Calculated properties

formula; space group; case; method; remark; result
Si2Cl6 adsorbed on the clean AlN(10-10) surface; -; coverage 1.08 × 10¹⁴ cm⁻², molecular state; r2SCAN+rVV10 in VASP; "not checked against measurements; at best metastable, as a reacted form is lower in r2SCAN+rVV10"; adsorption energy E_ads (negative = exothermic) -1.16 eV
silicon (100)-(2×1) surface, dimer dangling bonds each saturated by one H; -; reaction Si-H* + SbCl3 → Si-SbCl2* + HCl (ligand exchange on a hydrogen-ended surface), 1.18 nm² slab cell; transition-state theory on ωB97M-V//r2SCAN+rVV10 with a CCSD(T) cluster correction; "not checked against measurements; a lower path may exist"; "log10 of the rate constant in s⁻¹ from the adsorbed state at 300 °C -5.8; log10 of the rate constant in s⁻¹ from the adsorbed state at 400 °C -3.0"
β-Ga2O3; C2/m; Hf on Ga's site next to a vacancy of Ga, on the Ga site with 4 O neighbours at a mean 1.84 Å and the Ga site with 4 O neighbours at a mean 1.84 Å, net spin 1 μB at charge -1 and 0 μB at charge -2, in a metastable form at charge -1; DD-r2SCAN + one-dimensional multiphonon theory with HSE06 coupling; "it has rearranged away from the named sites; one charge is never the lowest (negative U); such values missed their lab check badly, and real capture can be far faster"; electron-capture cross section of the -1 charge state at 300 K, direct multiphonon process 5.9e-23 cm²
adsorbate-free (0001) surface of the α polymorph of Al2O3; -; "band of the C-H stretch of CH3 bonded to Si (the lower in wavenumber of 2 such; one mode per cell) at the reacting site after the step SiMe3Cl → SiMe3* + Cl*, lateral cell size 1.4 nm²"; rev-vdW-DF2; "not checked against measurements; other bonds also changed, which the equation doesn't show; the product may have lower forms"; integrated IR absorption intensity per cell, polarised along the surface normal 21 km/mol
amorphous In-Ga-Zn oxide (In:Ga:Zn = 1:4:1); -; O atom (bonded to 2 Ga and 2 Zn at 1.89 to 2.10 Å), defect-free, quenched sample 7; LAK on r2SCAN geometries; "such values missed their lab check; a learned potential made the glass"; oxygen-17 quadrupolar coupling C_Q 3.07 MHz
the bcc W(110) / about 5 Å of melt-quenched TiN / bcc W(110) junction; -; the lowest in energy of 3 small samples, listed from the bottom up, close-packed rows parallel; r2SCAN; "a learned potential made the glass; the film has reacted with the leads"; "Bader charge transfer per unit area, bottom W (positive when this W donates electrons) 2.3 e/nm²; Bader charge per area on the TiN (positive = electron deficit) -2.3 e/nm²; net charge per unit area of the top W from Bader analysis 0.0 e/nm²"
Al6Re; Cmcm; 0.2 at.% Al-rich; PBEsol + dilute-defect thermodynamics; "the same calculation in r2SCAN missed its lab check on diffusion in compounds; a lower path may exist"; effective activation energy for Re interstitial-mediated diffusion along the a axis at 300 °C (formation + migration) 4.97 eV
B3 (zinc blende) Zn0.67Mg0.33O containing 8.33 at.% substitutional Na (cation-site basis) and 4.17% compensating V_O (O-site basis); -; stress-free, Zn28Mg16Na4O46 SQS supercell, one configuration; r2SCAN+rVV10; -; "mean qB(Zn) 1.25 e; mean qB(Mg) 1.73 e; mean qB(Na) 0.85 e; mean qB(O) -1.43 e"